- W2SSe3, free-standing 2D crystal, -0.5% biaxial strain in its plane: GGA-PBE strain-induced change in total energy 0.889 meV atom⁻¹, average in-plane stress (tensile positive) -0.772 N/m
- TaVN2 (space group P3m1, No. 156), -3% uniaxial strain along [0001], other dimensions held: PET-OMat-S (machine-learned potential) strain-induced change in total energy 19.18 meV atom⁻¹, uniaxial stress (tension positive) -19.28 GPa
- AuCu5Sn6 (space group P-3m1), -1.5% biaxial strain in the (10-10) plane: PET-OMat-S (machine-learned potential) strain-induced change in total energy 3.036 meV atom⁻¹, direction-averaged in-plane stress σip (positive for tension) -1.525 GPa
- WMo (space group Cmmm, No. 65), +1.6% uniaxial strain along [001], other dimensions held: PET-OMat-S (machine-learned potential) strain-induced change in total energy 5.342 meV atom⁻¹, uniaxial stress (tension positive) 6.610 GPa
- InGaAsSb (space group Pmm2, No. 25), +1.5% biaxial strain in the (010) plane, other dimensions held: PET-OMat-S (machine-learned potential) strain-induced change in total energy 4.336 meV atom⁻¹, direction-averaged in-plane stress σip (positive for tension) 1.514 GPa
- 4H-SiC (space group P63mc), -1% biaxial strain in the (11-20) plane: MACE-MPA-0 (machine-learned potential) strain-induced change in total energy 3.499 meV atom⁻¹, direction-averaged in-plane stress σip (positive for tension) -5.387 GPa
- ZrTiTe4, free-standing 2D crystal, +1.5% biaxial strain in its plane: PET-OMat-S (machine-learned potential) strain-induced change in total energy 3.063 meV atom⁻¹, average in-plane stress (tensile positive) 0.750 N/m
- In7P4As3 (space group Cm, No. 8), +2.4% biaxial strain in the (001) plane, other dimensions held: PET-MAD-S 1.6 (machine-learned potential) strain-induced change in total energy 13.06 meV atom⁻¹, direction-averaged in-plane stress σip (positive for tension) 3.125 GPa
- Ba2ZrTiO6 (space group P4/mmm, No. 123), -0.8% biaxial strain in the (110) plane: SevenNet-0+D3(BJ) (machine-learned potential) strain-induced change in total energy 1.901 meV atom⁻¹, direction-averaged in-plane stress σip (positive for tension) -2.768 GPa
- antiperovskite Y3InC, +2.4% biaxial strain in the (110) plane: PET-OMat-S (machine-learned potential) strain-induced change in total energy 14.71 meV atom⁻¹, direction-averaged in-plane stress σip (positive for tension) 3.981 GPa
- HfTi2VO8 (space group Pmmm, No. 47), -2% uniaxial strain along [001]: CHGNet 0.3.0 (machine-learned potential) strain-induced change in total energy 4.739 meV atom⁻¹, uniaxial stress (tension positive) -6.915 GPa
- wurtzite beryllia (space group P6_3mc, No. 186), -1% biaxial strain in the (0001) plane: GGA-PBE strain-induced change in total energy 4.078 meV atom⁻¹, direction-averaged in-plane stress σip (positive for tension) -8.893 GPa
- MoWTe4 (space group C2/m), +2.4% uniaxial strain along [010]: rev-vdW-DF2 strain-induced change in total energy 5.011 meV atom⁻¹, uniaxial stress (tension positive) 2.603 GPa
- MgZn2O3 (space group C2/m, No. 12), -0.75% biaxial strain in the (001) plane: GGA-PBEsol strain-induced change in total energy 1.297 meV atom⁻¹, direction-averaged in-plane stress σip (positive for tension) -2.643 GPa
- Bi2Te2Se (space group R3m, No. 160), +0.8% uniaxial strain along [1-100]: GFN1-xTB (tight binding) strain-induced change in total energy 0.172 meV atom⁻¹, uniaxial stress (tension positive) 0.220 GPa
- MoP2 (space group C2/m), -2% uniaxial strain along [010]: MACE-MPA-0 (machine-learned potential) strain-induced change in total energy 4.312 meV atom⁻¹, uniaxial stress (tension positive) -4.633 GPa
- antifluorite Na2S (space group Fm-3m), -1.6% biaxial strain in the (001) plane: RPBE strain-induced change in total energy 2.308 meV atom⁻¹, direction-averaged in-plane stress σip (positive for tension) -0.929 GPa
- titanium orthosilicate (space group F-43m, No. 216), +3.6% shear strain between [110] and [001]: PW91 (remark: doubtful: it includes the strain energy of another functional's geometry) strain-induced change in total energy 4.072 meV atom⁻¹
- As2Te3 (space group C2/m), +1.6% uniaxial strain along [100]: PBE+D3(BJ) strain-induced change in total energy 1.002 meV atom⁻¹, uniaxial stress (tension positive) 0.705 GPa
- pyrophanite (MnTiO3) (space group R-3), -4.5% biaxial strain in the (0001) plane: PET-OMat-S (machine-learned potential) strain-induced change in total energy 51.80 meV atom⁻¹, direction-averaged in-plane stress σip (positive for tension) -16.83 GPa
- C54 titanium digermanide, -0.75% biaxial strain in the (001) plane: PET-OMat-S (machine-learned potential) strain-induced change in total energy 1.149 meV atom⁻¹, direction-averaged in-plane stress σip (positive for tension) -1.506 GPa
- nickel dioxide, free-standing 2D crystal, -1.5% biaxial strain in its plane: PET-MAD-S 1.6 (machine-learned potential) strain-induced change in total energy 6.619 meV atom⁻¹, average in-plane stress (tensile positive) -3.301 N/m
- YAlSe3 (space group R32, No. 155), -3% biaxial strain in the (0001) plane, other dimensions held: GGA-PBEsol strain-induced change in total energy 23.20 meV atom⁻¹, direction-averaged in-plane stress σip (positive for tension) -5.374 GPa
- gold, +4.5% biaxial strain in the (001) plane, other dimensions held: EAM (force field) strain-induced change in total energy 70.93 meV atom⁻¹, direction-averaged in-plane stress σip (positive for tension) 12.67 GPa